Computed values

- monoclinic ordered AlAs0.8Sb0.2 (Cm), neutral vacant Sb site, 50 atoms per supercell, pure elements as reference: LDA (remark: doubtful: it includes the strain energy of another functional's geometry) formation energy E_f 3.0 eV
- NaNiSO4F (C2/c), Ca substituting for Na, 1 in 4: WC (remark: not the ground state) total spin moment per cell 7 Bohr magnetons, maximum spin magnetic moment on a single atom 1.510 Bohr magnetons
- triclinic Y6As2SbBi3 (P-1), neutral vacant Y site (next to 3 As and 3 Bi), 36 atoms per supercell, pure elements as reference: PBEsol formation energy E_f 4.6 eV
- monoclinic ordered Hg0.4Zn0.6Se0.6Te0.4 (Cm), Mg dopant on a Zn site (site 1 of 3), 1/9 substitution: HSE06 (remark: doubtful: it includes the strain energy of another functional's geometry) substitutional energy -0.8 eV
- CdI2-type calcium iodide (P-3m1), 2D sheet, thickness of 4 layers: r2SCAN+D3(BJ)-ATM ionization potential 6.9 eV
- orthorhombic Ta5NbW6 (Immm), neutral vacant W site (next to 1 Nb and 7 Ta), 24 atoms per supercell, pure elements as reference: HSE06 (remark: doubtful: it includes the strain energy of another functional's geometry) formation energy E_f 3.6 eV
- AgHg2TlS4 (I-42m), Al substituting for Hg, 1 in 8: MS0 calculated ε(lowest unoccupied) − ε(highest occupied) 0.000 eV
- tetragonal Pd6AgBi (P4/mmm), neutral Ag self-interstitial, 32 atoms per supercell, pure elements as reference: PBEsol formation energy E_f 4.0 eV
- Sr2Pd3ZnSi4 (C222), Ni substituting for Pd (4-fold site), 1 in 9: BEEF-vdW (remark: doubtful: it includes the strain energy of another functional's geometry) substitutional energy 0.6 eV
- monoclinic LiZnCl3 (C2/m), neutral interstitial Xe atom, 30 atoms per supercell, pure elements as reference: rVV10 formation energy E_f 1.9 eV
- tetragonal SrRuCoAs2 (I-4m2), neutral Ru-on-Co antisite, 25 atoms per supercell, pure elements as reference: BEEF-vdW formation energy E_f -0.2 eV
- tetragonal MgScHfFe (P4mm): mTASK DOS near E_F (about ±0.2 eV) 0.573 states/eV per atom, mean Fermi velocity ⟨v_F⟩ 4.244 10⁵ m/s
- monoclinic TlGeF2Br (P21/m), 2D sheet, thickness of 3 layers: HISS+SOC (remark: doubtful: the cell may not be fully relaxed) calculated E_g 3.7 eV
- MnFe3Co (Cm): PBEsol (remark: doubtful) density 9.309 g/cc, average nearest-neighbor distance ⟨d_NN⟩ 2.406 Å, average distance from Co to its 12 nearest neighbors 2.428 Å
- trigonal NiCuSn2(11-20) (P-3m1), 8.0 Å thick film: r2SCAN E_vac − E_F 4.6 eV
- AuGa2, (111) surface slab, with a thickness of about 10 Å: LDA DOS near E_F (about ±0.2 eV) 0.421 states/eV per atom
- tetragonal Au2Ag2SnBi (I4mm), neutral Au-on-Bi antisite, 30 atoms per supercell, pure elements as reference: PBEsol formation energy E_f 0.4 eV
- tetragonal Ca2Pt3AlGe4 (P-4m2), neutral Ge self-interstitial, supercell of 30 atoms: PBEsol DOS near E_F (about ±0.4 eV) 0.361 states/eV per atom
- hexagonal Ni3In2 (P63/mmc): r2SCAN+rVV10 DOS near E_F (about ±0.4 eV) 0.560 states/eV per atom
- tetragonal Rh4PtGa5(110) (P4/mmm), 6.2 Å thick film: GAM (remark: doubtful: it includes the strain energy of another functional's geometry) γ_surf 1.5 J/m^2
- rhombohedral ordered Cs0.25Rb0.75Au(11-20) (R-3m), 11.5 Å thick film: PBEsol γ_surf 0.2 J/m^2
- monoclinic lutetium niobate (C2/m): HSE06 shortest interatomic contact 1.796 Å
- orthorhombic NiIn2(010) (Fddd), 11.7 Å thick film: r2SCAN DOS near E_F (about ±0.2 eV) 0.443 states/eV per atom
- MnTeMoO6, S substituting for O (3-fold site) in a sheet, 1 in 24: PBEsol (remark: not the ground state) total spin moment per cell 20 Bohr magnetons, maximum spin magnetic moment on a single atom 4.216 Bohr magnetons